DFT results

With HSE06, we obtain for trigonal Ca2RuZn6 (space group P-3m1) an enthalpy of formation of -0.19 eV atom⁻¹.